First-principles data

InAu2Sb [R-3m]; MS0; V/N: 22.2 Å3/atom